DFT-r2SCAN run on AgBaCd2 in Cmcm finished: ε_1 at 633 nm = -5.5, ε_2 at 633 nm = 17